First-principles data

In<sub>4</sub>AsP<sub>3</sub> layer with thickness d = 0.5 µm and doping N = 5·10¹⁶ cm⁻³
functional: golden-rule ionisation rates on PBE orbitals with energies matched to HSE06
E<sub>th</sub> for electron-initiated impact ionization: 3.53 eV